r2SCAN meta-GGA run on tetragonal AgZn2InS4 in No. 121 finished: rms atomic displacement of silver per Cartesian direction at 298 K = 0.153 angstrom, rms atomic displacement of zinc per Cartesian direction at 298 K = 0.114 angstrom, rms atomic displacement of indium per Cartesian direction at 298 K = 0.106 angstrom, rms atomic displacement of sulfur per Cartesian direction at 298 K = 0.104 angstrom
r2SCAN meta-GGA run on Pd15P2 in R-3 finished: electrical resistivity at 300 K = 19 μΩ·cm
HSE06 hybrid DFT run on langasite Ba3Fe3NbSi2O14 finished: ε_∞ = 3.61, real part of the refractive index = 1.90, birefringence Δn = 0.091, sub-gap reflectivity R = 0.096, electronic polarisability = 37.1 Å³ per formula unit
r²SCAN+rVV10 run on monoclinic Y2SnTe4 in No. 12 finished: vibrational free energy at 50 K = 17 meV atom⁻¹, vibrational free energy at 100 K = 9 meV atom⁻¹, vibrational free energy at 200 K = -21 meV atom⁻¹, vibrational free energy at 298 K = -63 meV atom⁻¹, vibrational free energy at 600 K = -237 meV atom⁻¹, vibrational free energy at 1000 K = -528 meV atom⁻¹
r2SCAN meta-GGA run on monoclinic ordered GeSe0.5S1.5 in No. 8 finished: refractive index n for polarisation along θ = 57° from z, φ = 180° from x = 1.952, refractive index n for polarisation along θ = 33° from z, φ = 0° from x = 2.073, refractive index n_b (E ∥ b) = 2.485
r2SCAN meta-GGA run on CsCl-type NdTl finished: vibrational free energy at 50 K = 11 meV atom⁻¹, vibrational free energy at 100 K = 0.0 meV atom⁻¹, vibrational free energy at 200 K = -38 meV atom⁻¹, vibrational free energy at 298 K = -88 meV atom⁻¹, vibrational free energy at 600 K = -287 meV atom⁻¹, vibrational free energy at 1000 K = -610 meV atom⁻¹
r²SCAN+U and PBEsol+U run on monoclinic Ba5Mo2O10 in No. 9 finished: elastic stiffness constant C46 = 2.8 GPa
r²SCAN + SOC run on cubic TlAlO2 in No. 227, conduction-band electrons finished: maximum power factor divided by relaxation time at room temperature = 23 ×10¹⁰ W/(m K² s), maximum power factor divided by relaxation time at 600 K = 46 ×10¹⁰ W/(m K² s), maximum power factor divided by relaxation time at 900 K = 61 ×10¹⁰ W/(m K² s)
r2SCAN meta-GGA run on monoclinic Li4(O2)9 in No. 14 finished: average phonon frequency = 338 cm⁻¹, Debye temperature θ_D from the average phonon frequency = 649 K, largest phonon band gap = 656 cm⁻¹, E_ZPE = 62.9 meV atom⁻¹, specific heat c_v at 298 K = 1.39 J g⁻¹ K⁻¹
r²SCAN+U run on monoclinic SrFe(PO4)F2 in No. 14 finished: Sr-projected ⟨ω_ph⟩ = 112 cm⁻¹, Fe-projected ⟨ω_ph⟩ = 269 cm⁻¹, P-projected ⟨ω_ph⟩ = 638 cm⁻¹, O-projected ⟨ω_ph⟩ = 501 cm⁻¹, F-projected ⟨ω_ph⟩ = 299 cm⁻¹
r2SCAN meta-GGA run on triclinic Zr2ON2 in No. 1 finished: largest ω_LO among the polar modes = 769 cm⁻¹
r2SCAN meta-GGA run on orthorhombic V3CP in No. 63 finished: vibrational free energy at 50 K = 63 meV atom⁻¹, vibrational free energy at 100 K = 62 meV atom⁻¹, vibrational free energy at 200 K = 55 meV atom⁻¹, vibrational free energy at 298 K = 39 meV atom⁻¹, vibrational free energy at 600 K = -45 meV atom⁻¹, vibrational free energy at 1000 K = -213 meV atom⁻¹
r2SCAN meta-GGA run on tetragonal Mg2Rh4AlGe in No. 123 finished: superconducting critical temperature T_c at μ* = 0.10 = 0.00 K, superconducting critical temperature T_c at μ* = 0.16 = 0.00 K
r2SCAN meta-GGA run on güggenite (Cu2MgO3), at 300 K finished: cubic anharmonic force as a percentage of the harmonic force at classical thermal displacements = 19, Γ_4ph as a percentage of Γ_total for heat-carrying phonons = 6, percentage of κ_lat carried by phonon coherences = 2
r²SCAN+rVV10 and r²SCAN run on rhombohedral Y2CBr2 in No. 166 finished: vibrational frequency with the highest IR intensity = 288 cm⁻¹, intensity of the strongest IR band = 5132 km/mol, sum of infrared (IR) band intensities = 6270 km/mol, largest ω_LO among the polar modes = 547 cm⁻¹
r²SCAN+U run on rhombohedral In3CrO6 in No. 148, at 300 K finished: a-axis lattice thermal conductivity of a single 100 nm grain = 6.6 W/m·K, intragrain lattice thermal conductivity along b for a grain size of 100 nm = 6.6 W/m·K, lattice thermal conductivity along the c axis within a single 100 nm grain = 5.3 W/m·K
r2SCAN meta-GGA run on defect chalcopyrite HgAl2Se4 finished: distance to the convex hull = 0.0 meV atom⁻¹, atomisation energy per atom = 3.37 eV per atom, density = 5.19 g cm⁻³, E_form (SOC) = -0.831 eV per atom; vs experiment: HgAl2Se4 (spinel, Fd-3m): density = 6.06 g/cm³ (metastable high-pressure phase, X-ray density)
r2SCAN meta-GGA run on NiZr2S4 in Cm (remark: may be too low, without LO-TO splitting) finished: largest phonon frequency in the Brillouin zone = 403 cm⁻¹
r2SCAN meta-GGA run on half-Heusler ScPdBi in F-43m, at 600 K finished: κ_lat = 4.3 W/m·K, isotopically pure lattice thermal conductivity = 4.3 W/m·K, lattice thermal conductivity at a grain size of 100 nm = 2.6 W/m·K, phonon thermal diffusivity D_ph = 2.3 mm²/s, isochoric heat capacity per unit volume = 1.82 MJ/(m³ K), heat-capacity-weighted anharmonic linewidth (% of frequency) = 1.6
HSE06 + SOC run on orthorhombic Ca2MgSb2 in No. 36, conduction-band electrons finished: 900 K Seebeck coefficient when doped to 1e+18 carriers per cubic centimeter = -503 μV K⁻¹, 900 K Seebeck coefficient when doped to 1e+19 carriers per cubic centimeter = -330 μV K⁻¹, 900 K Seebeck coefficient when doped to 1e+20 carriers per cubic centimeter = -151 μV K⁻¹
r2SCAN meta-GGA run on monoclinic CaY2Si2S8 in No. 9, at 300 K finished: phonon frequency below which 50% of the heat is carried = 40 cm⁻¹, phonon frequency below which 90% of the heat is carried = 137 cm⁻¹
HSE06 + SOC run on monoclinic SrGe3S4 in No. 6 finished: intrinsic carrier concentration at 600 K = 5.4e+14 per cm³, intrinsic carrier concentration at 900 K = 4.5e+16 per cm³
r2SCAN meta-GGA run on monoclinic Ca4LaO(BO3)3 (lanthanum calcium oxyborate) in No. 8 (remark: signs depend on the cell's orientation) finished: piezoelectric modulus d31 = 3.1 pC/N, piezoelectric modulus d32 = 2.8 pC/N, piezoelectric modulus d33 = -3.4 pC/N, piezoelectric modulus d35 = 0.8 pC/N
r2SCAN meta-GGA run on marcasite-type cobalt diselenide finished: magnetic moment = 0.3 μB per atom